First-principles data

With r2SCAN meta-GGA, we obtain for the Ge64Y(110) surface [P-43m] a surface energy of 0.95 J/m2. With r2SCANh, we obtain for AcBi8O28Ta4Y3 [P2/m] a theoretical band gap of 3.33 eV.